DFT results

- (TiO₂)₀.₅₁₉(ZnO)₀.₃₇₆(Nb₂O₅)₀.₁₀₅ glass: r2SCAN (remark: a learned potential made the glass) static relative permittivity 25.201
- (HfO₂)₀.₆₃₃(Lu₂O₃)₀.₁₉(La₂O₃)₀.₀₇₆(SiO₂)₀.₁₀₁ glass: r2SCAN+rVV10 (remark: a learned potential made the glass) specific heat capacity in the harmonic approximation at 500 K 0.329 J/(g K), specific heat capacity in the harmonic approximation at 600 K 0.340 J/(g K)